First-principles data

Calculations on holes in MgZrPt2Sb2 in I-42d with HSE06 with spin–orbit coupling yield a Seebeck coefficient at 600 K (doping 1e+18 per cm³) of 437 μV/K, a Seebeck coefficient at 600 K (doping 1e+19 per cm³) of 273 μV/K and a Seebeck coefficient at 600 K (doping 1e+20 per cm³) of 140 μV/K.
With HSE06 with spin–orbit coupling, we obtain for Ag3SbO4 in P4122 a undoped conductivity over relaxation time (a, 600 K) of 0.00029 ×10¹⁸ per Ω m s, a undoped conductivity over relaxation time (a, 900 K) of 0.016 ×10¹⁸ per Ω m s, a undoped conductivity over relaxation time (c, 600 K) of 0.00032 ×10¹⁸ per Ω m s and a undoped conductivity over relaxation time (c, 900 K) of 0.017 ×10¹⁸ per Ω m s.
With DFT (r2SCAN), we obtain for RuCa2O4 in Pbca (remark: without LO-TO splitting) a highest zone-center phonon frequency of 677 cm-1.
Calculations on orthoferrite FeTmO3 (at 600 K) with r2SCAN+U yield a lattice thermal conductivity of 2.6 W/(m K), an isotopically pure lattice thermal conductivity of 2.6 W/(m K), a lattice thermal conductivity in 100 nm grains of 2.2 W/(m K), a lattice thermal diffusivity of 0.73 mm²/s, an isochoric heat capacity of 3.54 MJ/(m³ K) and a heat capacity weighted anharmonic linewidth percent of frequency of 5.9.